DFT results

HSE06+D3 gives gallium oxybromide [Pca2_1] a mean atomic volume of 21.0 Å³/atom.
r²SCAN predicts that Ti8N9 [I4/mmm] has a calculated density of 5.07 g/cm³, a cohesive energy per atom of 6.61 eV atom⁻¹ and a N(E_F) of 0.272 per eV per atom.
r²SCAN predicts that Mg1 O2 Zn1 [P4/mmm] has a calculated density of 5.31 g/cm³, a decomposition energy (negative if stable) of 47 meV atom⁻¹ and a cohesive energy per atom of 4.47 eV atom⁻¹.
G0W0 with spin-orbit coupling gives anti-K2NiF4-type Sr4Sb2O a computed bandgap of 1.90 eV.
r²SCAN gives Ag1 Pd11 Sc1 Sm12 Sn11 [Amm2] a B_0 of 95 GPa.
r²SCAN gives B8 Cd3 O16 Sr1 [P6_3] a net magnetic moment μ of 0.00 μB per atom.
r²SCAN predicts that Ga1 Ge1 Y1 Zn1 [P-3m1] has a formation energy of -0.56 eV atom⁻¹.
r²SCAN gives Re1 Si4 V1 [Cmmm] a formation energy of -0.44 eV atom⁻¹.
r²SCAN+rVV10 gives Al1 Cs1 N5 Si2 Ta1 [P3] a mean atomic volume of 18.9 Å³/atom.
r²SCAN+rVV10 predicts that O5 P1 Sb1 [C2/c] has a formation energy of -1.99 eV atom⁻¹.
r²SCAN gives the (102) Nb1 Ta1 surface [P4_2/mmc] a workfunction of 3.89 eV.
derived from HSE06, and from the study of a defect (r²SCAN, against HSE06's band edges) gives interstitial H in BaTm2O4 [P-6] (remark: 4f levels left out) a ΔE_f(H⁺) for E_F at the donor level of hydrogen of 1.61 eV.